Computed values

crystal	symmetry	system	functional	result	measured
O3-NaCoO2	R-3m	at 5 GPa	DFT-PBE	lowest Γ-point phonon frequency excluding acoustic modes (imaginary reported as negative) 206.9 cm-1	-
MgScSe2I	I-4m2	-	DFT-r2SCAN	lowest Γ-point phonon frequency excluding acoustic modes (imaginary reported as negative) 34.32 cm-1	-
Rb<sub>4</sub>GaNbF<sub>12</sub>	P-3m1	-	PET-MAD-S 1.6 (machine-learned potential)	lowest Γ-point phonon frequency excluding acoustic modes (imaginary reported as negative) 46.31 cm-1	-
BaSnCO	P3m1	-	rev-vdW-DF2	lowest Γ-point phonon frequency excluding acoustic modes (imaginary reported as negative) 63.29 cm-1	-
beta-gallium(III) nitride	-	+2.25% uniaxial strain along [111]	DFT-PBE	lowest Γ-point phonon frequency excluding acoustic modes (imaginary reported as negative) 487.1 cm-1; one-third of the trace of the high-frequency dielectric tensor 6.289; polarization-averaged long-wavelength refractive index 2.508	unstrained GaN (zincblende, F-43m): electronic permittivity 5.3 (300 K), refractive index 2.5 (at 413 nm)
RuCo<sub>2</sub>NiSi<sub>8</sub>	R3m	-	MACE-MPA-0 (machine-learned potential)	lowest Γ-point phonon frequency excluding acoustic modes (imaginary reported as negative) 67.56 cm-1	-
CoNi<sub>2</sub>Cu	I-4m2	-	PET-OMat-S (machine-learned potential)	lowest Γ-point phonon frequency excluding acoustic modes (imaginary reported as negative) 198.7 cm-1	-
GaBPSb	P3m1	-0.8% biaxial strain in the (10-10) plane	PET-MAD-S 1.6 (machine-learned potential)	lowest Γ-point phonon frequency excluding acoustic modes (imaginary reported as negative) 83.87 cm-1	-
InCu<sub>3</sub>O<sub>2</sub>	R-3m	+2.4% biaxial strain in the (0001) plane	PW91	lowest Γ-point phonon frequency excluding acoustic modes (imaginary reported as negative) 71.65 cm-1	-
ordered AlP<sub>0.5</sub>As<sub>0.5</sub>	P3m1	+1.2% shear strain between [1-100] and [0001]	DFT-PBEsol	lowest Γ-point phonon frequency excluding acoustic modes (imaginary reported as negative) 82.61 cm-1; one-third of the trace of the high-frequency dielectric tensor 8.960	-
WSTe	P-3m1	-	SevenNet-0+D3(BJ) (machine-learned potential)	lowest Γ-point phonon frequency excluding acoustic modes (imaginary reported as negative) 22.25 cm-1	-
Hg4GaVO8	F222	-	PET-OMAD-S+D3(BJ) (machine-learned potential)	lowest Γ-point phonon frequency excluding acoustic modes (imaginary reported as negative) 40.67 cm-1	-